Simulation summary

wurtzite GaN alloyed with Cr at 8.33% of the cation sites, cell and ions relaxed to zero stress, single Ga44Cr4N48 SQS cell by r²SCAN+rVV10 (remark: the gap is narrow, which makes responses unsure) → effective polar phonon frequency (perpendicular to c) 546 cm-1, effective polar phonon frequency (along c) 517 cm-1
Ge/Sn co-doped tetragonal ZrO2 (P42/nmc) with 6.25% Ge and 6.25% Sn on the cation sites, cell and ions relaxed to zero stress, single Zr28Ge2Sn2O64 SQS cell by r²SCAN+rVV10 (remark: the cell is held, and may deform if free) → effective polar phonon frequency 215 cm-1